DFT results

BaCoMnP2(100) slab in I-4m2, no. 119, film 3.8 angstroms in thickness by r²SCAN+rVV10 => total magnetic moment per atom 1.0 μ_B/atom
Ba2Rh in P42/mnm, (001) surface, 11.4 Å film by HSE06 => DOS near EF (about ±0.2 eV) 0.766 states/eV per atom